Simulation summary

alpha-quartz silica (No. 154), point defect Au(Si), charge +1, spin 1, about C1 symmetry, nucleus: O with 2 Si at 1.59 to 1.63 Å, 4.06 Å from the atom with the most spin / r2SCAN on HSE06 geometries / ¹⁷O NQCC -4.39 MHz / local spin population from Voronoi analysis 0.066 electrons
bare anatase TiO2(101), ordered monolayer of the thiol C8H18S (R-SH → RS* + H*, R = octyl, H* on a surface anion), 5.17 molecules per nm², 2 per cell / r2SCAN+rVV10 on rev-vdW-DF2 geometries (remark: this kind of calculation missed its lab check; such changes were mostly too negative; protons moved, so the layer isn't quite the equation's product) / surface-dipole contribution to the work function change on coating (vacuum-level step, no band bending) -1.31 eV
otherwise H-covered Si(001)-2×1, band of the Si-H stretch of SiH2 bonded to C and Ge (2 modes per cell) at the reacting site after the step SiH3CH3(g) → SiH2CH3* + H* (at the two atoms of one dimer (bare Ge and bare Ge)), 2.4 nm² cell / rev-vdW-DF2 (remark: the product may have lower forms) / mean harmonic wavenumber weighted by IR intensity 2115 cm^-1
gaseous RuOI2, name: diiodooxoruthenium / r2SCAN-D4//ωB97X-D3(BJ) (remark: not checked against measurements; probably a little low, as the bonds to iodine come out too short) / vertical detachment energy of the anion 2.87 eV
amorphous InZnO_x (In/Zn = 5/1), O atom (neighbours In at 2.05 Å (which has 4 O), In at 2.06 Å (6 O), In at 2.07 Å (6 O); 2.53 Å from the defect) at interstitial H (charge -1; as H on metal; nearest metals Zn at 1.6 Å, In at 1.9 Å, In at 2.9 Å, Zn at 3.1 Å and In at 3.5 Å) / HSE06 ΔSCF on r2SCAN geometries (remark: not checked against measurements; a learned potential made the glass; usually not the lowest form at this charge; without the cell's charged background, about 0.2 eV higher per unit of positive charge) / O 1s core-level binding energy shift relative to the O average in the defect-free film -0.51 eV
amorphous Ga2O3, Ga atom (bonded to 4 O; to 5 O without the defect; 2.25 Å from the defect) at an O vacancy (charge 0; the missing O was bonded to 3 Ga; nearest metals Ga at 1.5 Å, Ga at 1.6 Å, Ga at 2.2 Å, Ga at 3.4 Å and Ga at 3.5 Å) / LAK on r2SCAN geometries (remark: such values missed their lab check; a learned potential made the glass; the sign means little, as η is near 1) / ⁷¹Ga C_Q 19.7 MHz
gaseous Si(OH)3(OMe), name: trihydroxy(methoxy)silane / ωB97M-V//ωB97X-D3(BJ) / cation energy change on optimisation from the neutral molecule's geometry -0.89 eV
Al(C2H5)F2* → Al(C2H5)F* + F* on Al/Ni-terminated NiAl(110) / RPBE//rev-vdW-DF2 (remark: this method puts whole depositions too far uphill) / Δ_rE for separately adsorbed species 0.62 eV
AlCu (No. 12), Cu-rich by 0.2 at.%, β = 125° / r2SCAN + transition-state theory with r2SCAN vibrations (remark: this method missed its lab check on diffusion in compounds; leaves out a mechanism that could be faster; a lower path may exist) / activation energy for net-transport (non-tracer) diffusion of whole formula units along the a axis at 300 °C 2.01 eV / log10 D_a of whole formula units (D_a in cm²/s, net transport along a, not tracer) at 100 °C -27.4 / log10 D_a of whole formula units (D_a in cm²/s, net transport along a, not tracer) at 300 °C -17.8 / log10 D_a of whole formula units (D_a in cm²/s, net transport along a, not tracer) at 400 °C -15.2 / frequency factor D_0 for net diffusion of complete formula units along [100], not tracer diffusion 0.9 cm²/s / ΔV* for diffusion of whole formula units ∥ a (net transport, not tracer) 0.75 atomic volumes
surface decomposition of CH2OH* to HCHO* + H* on the Si termination of tetragonal-phase MoSi2(112) / rev-vdW-DF2 (remark: this method missed its lab check) / forward barrier E_a,fwd, referenced to the adsorbed reactant 0.94 eV
iridium (Ir) (No. 225), hydrogen interstitial migration, over-barrier hopping only / r2SCAN+rVV10 + harmonic transition-state theory on rescaled r2SCAN geometries and vibrations (remark: the same calculation in r2SCAN missed its lab check on activation energies) / log₁₀ D (D in m²/s) at 100 °C -12.8 / log₁₀ D (D in m²/s) at 400 °C -10.1 / log₁₀ D (D in m²/s) at 800 °C -8.9 / diffusion E_a (local Arrhenius slope, 400 °C) 0.44 eV / log₁₀[D₀/(m² s⁻¹)] at 400 °C -6.8
gaseous Zr(OEt)3, name: triethoxozirconium / ωB97M-V//ωB97X-D3(BJ) / cation energy change on optimisation from the neutral molecule's geometry -0.28 eV / ΔE_relax (anion, neutral geometry → anion geometry) -0.03 eV
AbA/BcB/AbA/BaB/AbA-stacked 5-layer WSe2, stacking order: bottom → top, anions: uppercase / rev-vdW-DF2 with spin-orbit coupling (remark: not checked against measurements) / difference in mean electrostatic potential at the atomic sites (layer 2 minus layer 1, counted from the bottom) -40.3 mV / difference in mean electrostatic potential at the atomic sites (layer 3 minus layer 2, counted from the bottom) 49.6 mV / difference in mean electrostatic potential at the atomic sites (layer 4 minus layer 3, counted from the bottom) 0.4 mV / difference in mean electrostatic potential at the atomic sites (layer 5 minus layer 4, counted from the bottom) -9.3 mV
a free-standing (111) film of 3 cation layers cut from polar orthorhombic (Pca21) Hf0.5Zr0.5O2, polar axis c, Hf and Zr in alternate planes, with 4 × (O replaced by 2 F) on each face per 45 Å² cell / r2SCAN+rVV10 (remark: not checked against measurements; it may have no barrier to the lower form; only metastable) / E_vac(P+ face) − E_vac(P− face) 0.17 eV / change in ionization potential relative to the bare film (from the bulk VBM, averaged over both surfaces) 1.71 eV
zirconium silicate (ZrSiO4) (No. 141), point defect K(i) / DD-RSH-CAM (remark: a lower state may be missing; the carriers may be the host's own; this method missed its lab check on levels) / FWHM at room temperature of the luminescence from hole capture by a centre of charge 0 0.66 eV
gas-phase reaction NbH5 + H2O → NbH4(OH) + H2 / CCSD(T)//PBE0-D3(BJ) (remark: not checked against measurements) / ΔH(298 K) of reaction -193.5 kJ mol⁻¹
gas-phase reaction La(iPrCp)3 → La(iPrCp)2 + iPrCp / a collision-limit estimate on ωB97M-V//PBE0-D3(BJ) (remark: not checked against measurements) / log10 of an upper bound on the high-pressure rate constant in s⁻¹ at 200 °C -27.1 / log10 of an upper bound on the high-pressure rate constant in s⁻¹ at 300 °C -18.6 / log10 of an upper bound on the high-pressure rate constant in s⁻¹ at 400 °C -12.6
β-Si3N4 (P63/m), interstitial As, charge +2, 1 unpaired electron, no free-carrier scattering, averaged over directions / PBEsol (partly with r2SCAN force constants) + T-matrix and Boltzmann transport (remark: the same calculation in r2SCAN missed its lab check on dopants that give free carriers; the defect's scattering is probably a little low; leaves out scattering by the defect's spin or reorientation; this method makes the pure crystal's conductivity far too high; a defect's relative effect may be much too large; rough, as an atom is too loosely held to be harmonic) / defect concentration for a 10% reduction in lattice thermal conductivity at room temperature 1.2e+19 cm⁻³ / defect concentration for a 50% reduction in lattice thermal conductivity at room temperature 1.7e+20 cm⁻³
the reaction RuO(Cp)* → Ru(Cp)* + O* on Ru(10-11) / harmonic transition-state theory on r2SCAN+rVV10//rev-vdW-DF2 (remark: the same calculation in rev-vdW-DF2 missed its lab check on barriers) / log10 k_fwd (s⁻¹) at 200 °C 10.7 / log10 k_fwd (s⁻¹) at 300 °C 11.1 / log10 k_fwd (s⁻¹) at 400 °C 11.3 / log10 of the reverse rate constant in s⁻¹ at 300 °C, per site at unit coverages 6.1
added oxygen atom in amorphous Ti37Al27C36, mean over cells, most stable site half filled in equilibrium with ideal triplet O2 gas / PBEsol on rescaled r2SCAN geometries (remark: not checked against measurements; the glass itself settled at a site, which makes this unsure; a site's energy may be too low, if the glass itself settled; a most stable site has a host atom moved to another place, and a lower one may have been missed; a learned potential made the glass) / lg(p_gas/bar) at 25 °C -139.8 / lg(p_gas/bar) at 100 °C -109.8 / lg(p_gas/bar) at 400 °C -56.8
gas-phase reaction AlH2(CH3) → Al(CH3) + H2 / transition-state theory on r2SCAN-D4//PBE0-D3(BJ) with Lindemann falloff (remark: the same calculation in ωB97M-V missed its lab check on main-group rates) / log10 of the first-order rate constant in s⁻¹ at 300 °C under 100 Pa of N2 -11.2
amorphous InGaZnO4 generated with a cooling rate of 3 K/ps, O atom (bonded to 2 In, 1 Ga and 1 Zn; 2.88 Å from the defect) at an O vacancy (charge 0; the missing O was bonded to 2 In and 1 Ga; nearest metals Ga at 1.6 Å, In at 1.8 Å, In at 2.4 Å, Ga at 3.3 Å and Zn at 3.4 Å) / LAK on r2SCAN geometries (remark: such values missed their lab check; a learned potential made the glass) / ¹⁷O quadrupolar coupling constant C_Q -2.34 MHz
bare monoclinic ZrO2(-111), reaction HfCl3* → HfCl2* + Cl* (further dissociation; following HfCl4 → HfCl3* + Cl*; the grafted Hf is bonded to two O of the surface), 1.33 nm² surface cell / transition-state theory on HSE06-D3(BJ)//r2SCAN+rVV10 (remark: not checked against measurements) / log10 of the rate constant in s⁻¹ at 100 °C 2.3 / log10 of the rate constant in s⁻¹ at 200 °C 4.5 / log10 of the rate constant in s⁻¹ at 300 °C 5.9 / log10 of the rate constant in s⁻¹ at 400 °C 6.9
F_1 on clean AlN(10-10) / rev-vdW-DF2 (remark: the same calculation in r2SCAN+rVV10 missed its lab check on barriers) / lowest-barrier direction's hop activation energy 0.390 eV / hopping diffusion barrier along the second easiest direction 2.843 eV
Ca replacing Al at the 180° (10-10) DW in wurtzite-phase AlN, zigzag inversion domain boundary (IDB*), charge state q = -1, one defect per 185 Å² of wall, planar wall motion / r2SCAN on r2SCAN+rVV10 geometries (remark: not checked against measurements; uncorrected for its images' field, which can attract the wall) / barrier to the wall stepping through the defect in the more favourable direction 5.870 eV / barrier to the wall stepping through the defect in the less favorable direction 6.186 eV / overall DW propagation barrier across the defect site (easier direction) 6.153 eV / highest overall energy barrier for domain-wall motion past the defect in the harder direction 6.186 eV
SiHCl3 adsorbed at the hydroxylated (111) facet of bixbyite-structured Y2O3 bearing 3.1 bridging OH groups per nm², coverage 0.52 per nm², reacted: split into SiHCl2 (on O) and Cl (on Y), 1 Si-Cl bond opened / r2SCAN+rVV10 (remark: not checked against measurements; other products may be lower) / adsorption energy with surface reaction, referenced to the gas-phase molecule (exothermic negative) -3.52 eV
isolated neutral Ru–Au diatomic system, energies in the center-of-mass system, classical scattering by the repulsive branch of the lowest state identified / scalar-relativistic LDA (remark: not checked against measurements) / transport cross-section σ_tr at E = 100 eV 5.14 Å² / transport cross-section σ_tr at E = 300 eV 3.42 Å² / transport cross-section σ_tr at E = 1000 eV 2.03 Å² / transport cross-section σ_tr at E = 3000 eV 1.15 Å²
clean Pt(110) surface after uptake of 2.3 Cl atoms/nm², removal of one surface atom as PtCl2(g), 0.87 nm² surface cell / r2SCAN+rVV10 (remark: not checked against measurements; an upper bound; its electronic state is in doubt; r2SCAN+rVV10's magnetism here may be an artefact) / energy required for removal at the least strongly held site found, any ligands being taken from the surface 5.38 eV
diffusion of the O vacancy in bulk monoclinic HfO2, q = +2 / DD-PBE0 (remark: not checked against measurements; no finite-size charge correction) / migration activation energy 0.83 eV
amorphous InGaO_x (In/Ga = 1/1), In atom (bonded to 5 O at 2.04 to 2.16 Å) (the higher in coupling of 2 such), no defects, quench #4 / HSE06 on r2SCAN geometries (remark: such values missed their lab check, which had only other elements; a learned potential made the glass) / quadrupole coupling constant C_Q of ¹¹⁵In 189 MHz
the aqueous cleavage of the Ge-N bond of Ge(OH)3-NHGe(OH)3 (a cluster model of the oxidised surface of a nitride of Ge) by H2O2 (keeping its O-O bond), 3 further explicit waters, etchant at 1 mol/L, associative path / LC-ωPBE-D3(BJ)/SMD//B3LYP-D4 (remark: this method missed its lab check) / free energy of activation ΔG_act (25 °C, max. rise from reactants or any prior minimum) 59.7 kJ mol⁻¹ / log10 of the Eyring rate constant per bond (s⁻¹) at 25 °C and 1 M etchant 2.3
cubic BAs (F-43m), vacancy on B's site, charge -3, no free-carrier scattering, 1e20 defects/cm³ / HSE06 (partly with r2SCAN force constants) + T-matrix and Boltzmann transport (remark: the same calculation in r2SCAN missed its lab check on dopants that give free carriers; from a small supercell, whose images affect the defect strongly; a lower structure may have been missed; this charge state may not be the stable one) / κ_ph at room temperature for a 20 nm phonon-boundary scattering length 16.4 W m-1 K-1 / κ_ph at room temperature for a 100 nm phonon-boundary scattering length 36.2 W m-1 K-1 / κ_ph at room temperature for a 1000 nm phonon-boundary scattering length 62.5 W m-1 K-1